First-principles data

Within GGA-PBEsol, AgPt (P4/mmm, tetragonal) (remark: doubtful: the cell and its end members may not have kept one structure) is found to have a ΔE_mix vs. Fm-3m Pt and Fm-3m Ag of 61.86 meV/atom.